Computed values

Task: estimate the r2SCAN+rVV10 result for an unsupported 4-cation-layer ZrO2 (001) slab cleaved from the monoclinic P21/c phase (in-plane cell optimized, areas taken as A_0 (as cut), no surface passivation) (remark: not checked against measurements; the film left that phase as it relaxed, and what it became depends on the search).
Answer: effective coordination number in cation layer 1 (counted from the surface, mean of both faces) 5.1 and effective coordination number in cation layer 2 (counted from the surface, mean of both faces) 6.2